Calculations on the cubic ZnS(110)/orthorhombic SrBi2Ta2O9(100) interface, coincidence cell 2 with r2SCAN+rVV10 yield a smallest cross-interface atomic separation of 2.06 Å.

With r2SCAN, we obtain for MnNb3N3 in Pm-3m a largest atomic magnetic moment of 3.60 μB, a magnetization of 0.58 T, a modulus of the electron spin polarization P(EF) of 12 % and a min(E_non-FM) − EFM of 77 meV per magnetic atom.

Calculations on the rock-salt NaI(100)/monoclinic Ag2SiS3(001) interface with r2SCAN+rVV10 yield a work per unit area to separate the interface into two free surfaces of 0.456 J m⁻², a smallest cross-interface atomic separation of 2.80 Å and an interfacial dipole shift of -0.772 eV.

Calculations on P-6m2 WN(0001) on R-3c InF3(01-12) with r2SCAN+rVV10 with HSE06 band edges (remark: this method failed a lab check: a barrier's change between two metals on one substrate) yield an n-type barrier height of 0.995 eV and a p-type barrier height of 5.44 eV.

With r2SCAN+rVV10 with HSE06 band edges, we obtain for P63mc AlN(11-20) on Pna21 MgSiN2(010) a hole barrier from AlN into MgSiN2 of 0.164 eV and an electron barrier from MgSiN2 into AlN of 0.220 eV.

With r2SCAN+rVV10, we obtain for Pm-3m FeCo(110) on Pm-3m SrTiO3(110) a smallest cross-interface atomic separation of 2.07 Å and an interfacial dipole shift of 1.15 eV.

With r2SCAN+rVV10, we obtain for wurtzite-derived BeSiN2 a ΔHf of -1.45 eV atom⁻¹.

Calculations on Pmmn Ag3Sn(001) on Fm-3m MgO(100) with r2SCAN+rVV10 yield a smallest cross-interface atomic separation of 2.48 Å and an interfacial dipole shift of 1.30 eV.